NiFeHfO5 in P-1 by r2SCAN+U => cell volume per atom 11 Å3/atom